| Compound | Symmetry | Theory | Cell volume per atom [Å³/atom] |
|---|---|---|---|
| D019 Ti3In | P63/mmc | r2SCAN meta-GGA | 18.0 |